DFT results

According to SCAN, MoReS3Te in P3m1 (at 2 GPa) has a density of states within about 0.2 eV of the Fermi level of 0.352 states/eV per atom, a spin polarisation near the Fermi level of 47.46 % and a largest spin moment on one atom of 0.631 μB.

At the LDA level, MoGeSi in I4mm (+2% equibiaxial strain in (001)) (remark: doubtful) shows a density of states within about 0.2 eV of the Fermi level of 0.118 states/eV per atom.

At the PBE level, ZnK4CSe in R3m (remark: doubtful) shows a density of states within about 0.2 eV of the Fermi level of 0.082 states/eV per atom.

According to PBEsol, Sr2RuSnO6 in P4/mmm (at 5 GPa) has a density of states within about 0.2 eV of the Fermi level of 0.397 states/eV per atom and a largest spin moment on one atom of 0.000 μB.

According to SCAN, Ti2SiGe in Pmmm (+2% biaxial strain in the (001) plane) has a density of states within about 0.2 eV of the Fermi level of 0.519 states/eV per atom.

According to r2SCAN, V2TiNbSi4 in Pmmm has a density of states within about 0.2 eV of the Fermi level of 0.621 states/eV per atom.

At the PBE level, Pd3Mg3As4 in P-43m ([111] axis strained uniaxially by +1.6%) shows a density of states within about 0.2 eV of the Fermi level of 0.535 states/eV per atom.

At the PBEsol level, IrRu in P3m1 shows a density of states within about 0.2 eV of the Fermi level of 0.865 states/eV per atom.